Calculated properties

compound, case, theory, remark, "relative energy of the substitutional Mo–vacancy pair on Ru sites, referenced to the most stable Mo state there [eV]"
Mo diffusion along the coincidence interface of Ru(0001) with Ta-terminated WC-type TaN(0001), "16:13 lattice match, 13.9° rotation, strains of 2.2% and 2.2% in TaN", DFT (PBEsol), "the same calculation in r2SCAN missed its lab check; an idealized interface; metastable, as the host can rebuild around the defect", 1.54